Within DFT (PBEsol), a cesium substitutional on barium (Cs_{Ba}) (next to 6 Ba, 3 Pt and 4 Si) in orthorhombic Ba2PtSi (Amm2) (substituted fraction x = 1/16) is found to have a density of states N(E) averaged over approximately E_F ± 0.4 eV of 0.624 states/eV per atom.
L12 Pt3Ti (Pm-3m) was studied in vdW-DF3-opt1, where its density of states N(E) averaged over approximately E_F ± 0.4 eV equals 0.793 states/eV per atom.
Within HSEsol, a molybdenum substitutional on yttrium (Mo_{Y}) in tetragonal B4Y (P4/mbm) (substituted fraction x = 1/8) is found to have a density of states N(E) averaged over approximately E_F ± 0.4 eV of 0.124 states/eV per atom.
An iron substitutional on molybdenum (Fe_{Mo}) in cubic MoNi5 (F-43m) (substituted fraction x = 1/4) was studied in HISS, where its density of states N(E) averaged over approximately E_F ± 0.4 eV equals 0.293 states/eV per atom, its spin polarization ratio near the Fermi energy equals 3.76 %, its net spin magnetisation per cell equals 18.01 Bohr magnetons and its maximum site-projected spin moment equals 3.637 Bohr magnetons.